Hf$_4$FeIr$_3$ [I4/mmm], neutral iridium vacancy (8-fold site), 32-atom supercell, elemental reference states by PET-OMat-S (machine-learned potential) -> E$_f$ 2.79 eV
ordered In$_{0.5}$Al$_{0.5}$P$_{0.5}$Sb$_{0.5}$ [Cc], (010)-oriented surface, 4.2 Å slab by DFT-PBEsol -> electron affinity 3.71 eV
Magnéli phase tetratitanium heptoxide, substitutional niobium impurity at the titanium site (site 4 of 4), site fraction 1/16 by r²SCAN+rVV10 -> electronic DOS in a window of about ±0.4 eV centered on the Fermi energy 0.467 states/eV per atom, DOS spin polarization near E$_F$ 24.33 %, total spin moment per cell 3.214 μB, maximum site-projected spin moment 0.421 μB
Ba$_2$ZnO$_3$ [C2/c] by SevenNet-l3i5 (machine-learned potential) -> formation energy -2.21 eV atom⁻¹
In2GaAl3As6 [P1], Si substituting for Ga, 1 in 4 by hybrid DFT (HSE06) -> calculated largest spacing between adjacent energy levels near the Fermi level 1.310 eV, calculated E$_{gap}$ (HOMO-LUMO) 0.000 eV
Ag$_5$AuSn$_4$Sb$_4$ [P-1] by PET-MAD-S 1.6 (machine-learned potential) -> formation energy 0.07 eV atom⁻¹
HgGeS, (11-20) surface slab, ~9 Å thick, outermost Ge replaced by Pb by hybrid DFT (HSE06) -> ionization potential (IP) 4.27 eV
SnSi5C2Ge4 [P3m1], neutral C vacancy (4-fold site), 36-atom cell, from the pure elements by BLYP (remark: doubtful: it includes the strain energy of another functional's geometry) -> E$_f$ 0.34 eV
La$_2$CoGe$_2$ [C2/m], substitutional yttrium impurity at the lanthanum site (11-fold site), site fraction 1/12 by optB88-vdW (remark: doubtful: it includes the strain energy of another functional's geometry) -> substitution energy E$_{sub}$ 0.10 eV
La$_4$AgZn$_3$ [P4/mmm] by DFT (r2SCAN) -> lattice parameter a 3.788 Å, length of lattice vector c 14.94 Å
V$_3$Mo$_2$Ru [P4/mmm] by MACE-MPA-0 (machine-learned potential) -> incompressibility 276 GPa
V$_4$Pd$_3$ [P6/mmm] by mBEEF -> electronic DOS in a window of about ±0.4 eV centered on the Fermi energy 1.102 states/eV per atom
Hf$_2$TaGe$_6$ [C222], neutral germanium vacancy (next to 5 Ge, 4 Hf and 1 Ta), 36-atom supercell, elemental reference states by optPBE-vdW (remark: doubtful: it includes the strain energy of another functional's geometry) -> E$_f$ 1.78 eV
SrP$_2$ [P2$_1$/c], substitutional antimony impurity at the phosphorus site (site 2 of 3), site fraction 1/24 by DFT (r2SCAN) -> substitution energy E$_{sub}$ 0.67 eV
NaNpCO$_5$ [Pmn2$_1$], (100)-oriented surface, 9.7 Å slab by HISS -> calculated E$_{gap}$ 1.90 eV
Rb$_2$TcF$_6$ [P-3m1], neutral rubidium vacancy, 27-atom supercell by DFT (r2SCAN) -> average nearest-neighbor outward relaxation at the defect site 0.057 Å, maximum displacement of a host atom from its unrelaxed position 0.131 Å